Calculated properties

[DFT (r2SCAN)] La2Rh3IrGa4 [No. 115]: mean Bader charge (La) = 1.61 e, mean Bader charge (Rh) = -0.80 e, mean Bader charge (Ir) = -1.17 e, mean Bader charge (Ga) = 0.09 e
[r2SCAN+rVV10] K3Ca2US6 [No. 12]: mean Bader charge (K) = 0.80 e, mean Bader charge (Ca) = 1.52 e, mean Bader charge (U) = 2.21 e, mean Bader charge (S) = -1.28 e
[DFT (r2SCAN)] TiCr [No. 11]: mean Bader charge (Ti) = 0.88 e, mean Bader charge (Cr) = -0.88 e
[r2SCAN+rVV10] NaCd2GaTe4 [No. 121]: mean Bader charge (Na) = 0.83 e, mean Bader charge (Cd) = 0.61 e, mean Bader charge (Ga) = 0.75 e, mean Bader charge (Te) = -0.70 e
[DFT (r2SCAN)] Hf2Rh2Sn [No. 127]: mean Bader charge (Hf) = 1.67 e, mean Bader charge (Rh) = -1.51 e, mean Bader charge (Sn) = -0.31 e
[r2SCAN+rVV10] C22H12S4 [No. 15]: mean Bader charge (C) = -0.08 e, mean Bader charge (H) = 0.06 e, mean Bader charge (S) = 0.27 e
[DFT (r2SCAN)] BaYPt2P2 [P-3m1]: mean Bader charge (Ba) = 1.32 e, mean Bader charge (Y) = 1.90 e, mean Bader charge (Pt) = -0.94 e, mean Bader charge (P) = -0.68 e
[DFT (r2SCAN)] NiRh3Pt [C2/m]: mean Bader charge (Ni) = 0.33 e, mean Bader charge (Rh) = 0.02 e, mean Bader charge (Pt) = -0.39 e
[DFT (r2SCAN)] Cu(O2)(SeO3) [No. 19]: mean Bader charge (Cu) = 1.24 e, mean Bader charge (Se) = 2.08 e, mean Bader charge (O) = -0.66 e
[DFT (r2SCAN)] Ti2Ru5SiB2 [No. 127]: mean Bader charge (Ti) = 1.54 e, mean Bader charge (Ru) = -0.60 e, mean Bader charge (Si) = 0.52 e, mean Bader charge (B) = -0.29 e
[r2SCAN+rVV10] C10H4ClMnO4S [P-1]: mean Bader charge (Mn) = 1.08 e, mean Bader charge (H) = 0.08 e, mean Bader charge (C) = 0.39 e, mean Bader charge (O) = -1.19 e, mean Bader charge (S) = -0.28 e, mean Bader charge (Cl) = -0.26 e
[r2SCAN+rVV10] CsCdSbS3 [P21/m]: mean Bader charge (Cs) = 0.82 e, mean Bader charge (Cd) = 0.85 e, mean Bader charge (Sb) = 1.28 e, mean Bader charge (S) = -0.98 e
[r2SCAN+U+rVV10] NaSrMnBr5 [C2/c]: mean Bader charge (Na) = 0.90 e, mean Bader charge (Sr) = 1.60 e, mean Bader charge (Mn) = 1.32 e, mean Bader charge (Br) = -0.76 e
[DFT (r2SCAN)] CaLaRh2In4 [No. 38]: mean Bader charge (Ca) = 1.36 e, mean Bader charge (La) = 1.39 e, mean Bader charge (Rh) = -1.22 e, mean Bader charge (In) = -0.08 e
[DFT (r2SCAN)] Li3CuO2 [No. 72]: mean Bader charge (Li) = 0.88 e, mean Bader charge (Cu) = 0.39 e, mean Bader charge (O) = -1.51 e
[DFT (r2SCAN)] monoclinic K2AgF4: mean Bader charge (K) = 0.89 e, mean Bader charge (Ag) = 1.21 e, mean Bader charge (F) = -0.75 e